Within r2SCAN molecular dynamics, a recoil event initiated on the oxygen sublattice of SiO2 (low-quartz structure, struck atom bound to 2 Si, 0 K box of 180 atoms, launched ca. 3° off the [10-10] direction and 28° off a direct hit on a bonded atom, Si lying 1.4 Å ahead at a lateral offset of 0.8 Å) is found to have a maximum excursion d_max of the primary knock-on atom (PKA) following a recoil of 32.6 eV of 2.85 angstrom, a maximum excursion d_max of the primary knock-on atom (PKA) following a recoil of 35.7 eV of 3.40 angstrom, a maximum excursion d_max of the primary knock-on atom (PKA) following a recoil of 39.1 eV of 4.55 angstrom and a maximum excursion d_max of the primary knock-on atom (PKA) following a recoil of 42.8 eV of 5.18 angstrom. Within r2SCAN molecular dynamics, a recoiling Sb atom in GaSb in F-43m (bonded to 4 Ga, 144-atom cell at 0 K, kicked along [-0.2 -1 -0.57], 29° from pointing at a bonded neighbour, on a line that passes 1.3 Å from the Ga atom 2.3 Å ahead) is found to have a maximum excursion d_max of the primary knock-on atom (PKA) following a recoil of 6.91 eV of 1.54 angstrom, a maximum excursion d_max of the primary knock-on atom (PKA) following a recoil of 8.29 eV of 1.82 angstrom, a maximum excursion d_max of the primary knock-on atom (PKA) following a recoil of 9.95 eV of 2.19 angstrom, a maximum excursion d_max of the primary knock-on atom (PKA) following a recoil of 11.9 eV of 2.56 angstrom, a maximum excursion d_max of the primary knock-on atom (PKA) following a recoil of 13.1 eV of 2.74 angstrom and a maximum excursion d_max of the primary knock-on atom (PKA) following a recoil of 14.3 eV of 2.89 angstrom.